1. Th4N4BrF3 in #107: PET-MAD-S 1.6 (machine-learned potential) lowest optical phonon at the zone centre (negative if imaginary) -103.2 cm⁻¹
2. InS in #58, +1.6% equibiaxial strain in (001): PET-MAD-S 1.6+D3(BJ) (machine-learned potential) energy relative to the unstrained cell 3.718 meV/atom, mean in-plane stress, positive in tension 1.502 GPa
3. HfZrAg in #129: DFT-HSE06 lowest optical phonon at the zone centre (negative if imaginary) 66.56 cm⁻¹
4. chalcopyrite-type ZnGeP2, shear strain of +3.38% between the [100] and [001] directions: DFT-r2SCAN lowest optical phonon at the zone centre (negative if imaginary) 101.2 cm⁻¹, mean electronic relative permittivity 10.61, long-wavelength refractive index (mean over directions) 3.257 [measured: unstrained ZnGeP2 (chalcopyrite, I-42d): electronic permittivity = 10.07, refractive index = 3.09]
5. Mg2NF in #166: DFT-r2SCAN density 3.100 g/cm³, mean distance to the nearest neighbour 2.156 Å, lattice constant a 3.153 Å, lattice constant c 15.23 Å, mean distance from the Mg site to its 6 nearest neighbours 2.229 Å [measured: Mg2NF (tetragonal, I41/amd): density = 3.07 g/cm³ (X-ray density, powder X-ray diffraction)]
6. TiMo3 in Immm: r2SCAN+SOC density of states within about 0.4 eV of the Fermi level 0.777 states/eV per atom
7. BaMgAg2 in R-3m: DFT-PBEsol bulk modulus 36 GPa
8. CsRb3Se2 in #115: DFT-r2SCAN volume 45.3 Å³ per atom
9. Pb4SnSe3Te2 in #160: DFT-r2SCAN lowest optical phonon at the zone centre (negative if imaginary) -37.98 cm⁻¹
10. MgHfGa2 in #123: DFT (LDA) formation energy -0.38 eV per atom
11. KIF in I4/mmm: r2SCAN+SOC calculated band gap 1.24 eV
12. TiNi5 in #65, -3% [001] uniaxial strain: MACE-MPA-0 (machine-learned potential) (remark: without LO-TO splitting) highest zone-center phonon frequency 270 cm⁻¹
13. Pd2CuSn4 in #166: r2SCAN+SOC volume 20.8 Å³ per atom
14. W3Nb in #223: HSE12s (remark: doubtful) density of states within about 0.2 eV of the Fermi level 0.642 states/eV per atom
15. EuIr3B2 in P6/mmm: PET-OMat-S (machine-learned potential) formation energy -0.58 eV per atom
16. Ta6WPt in #139: DFT-r2SCAN lowest optical phonon at the zone centre (negative if imaginary) 102.2 cm⁻¹
17. Fe6CoNi2Pd3 in C2/m: DFT-r2SCAN bulk modulus 179 GPa
18. LaAgAs in #194: DFT-HSE06 density of states within about 0.2 eV of the Fermi level 0.755 states/eV per atom
19. LiAlC in #216: DFT-HSE06 calculated smallest direct gap 4.436 eV
20. SrRuGe3 in #107: DFT-r2SCAN resistivity from phonons at 300 K (in the basal plane) 51.27 μΩ cm, resistivity from phonons at 300 K (along c) 58.17 μΩ cm, electron-phonon coupling constant λ 0.719, electrons' mean free path at 300 K 3.594 nm
21. TaNbAsP in #25, under biaxial strain of -3% in the (001) plane, other dimensions fixed: DFT-r2SCAN mean distance to the nearest neighbour 2.512 Å, shortest distance from Ta to its first shell of neighbours 2.483 Å, longest distance from Ta to its first shell of neighbours 2.567 Å
22. PbTa2O6 in #12: DFT-r2SCAN elastic Debye temperature 329.1 K
23. Sr2CoZnO2Se2 in #156, -0.5% [11-20] uniaxial strain: DFT-r2SCAN (remark: not the ground state) net magnetic moment 0.38 μB per atom
24. Pd3Zn in #139: optB88-vdW volume 15.0 Å³ per atom
25. Fe2CoZn in #99: DFT-r2SCAN (remark: without LO-TO splitting) highest zone-center phonon frequency 307 cm⁻¹
26. InAlGe2 in #123: DFT-PBEsol density 5.963 g/cm³, mean distance to the nearest neighbour 2.875 Å, lattice constant a 3.360 Å, lattice constant c 7.079 Å, mean distance from the Ge site to its 13 nearest neighbours 3.085 Å
27. TaMoPt6 in P-6m2: DFT-HSE06 calculated band gap 0.00 eV
28. PtCuGa in P63/mmc: rev-vdW-DF2 (remark: doubtful: it includes the strain energy of another functional's geometry) formation energy -0.34 eV per atom
29. LiYAg2P2 in #164: DFT-r2SCAN calculated smallest direct gap 1.009 eV
30. GaAlB2As4 in #38: HISS+SOC (remark: doubtful) mean electron effective mass 0.36 electron masses
31. Ca2SiO4 in Fddd: r2SCAN+D4 (remark: without LO-TO splitting) highest zone-center phonon frequency 935 cm⁻¹
32. monoclinic AlNbO4 in C2/m: PET-MAD-S 1.6+D3(BJ) (machine-learned potential) volume 11.7 Å³ per atom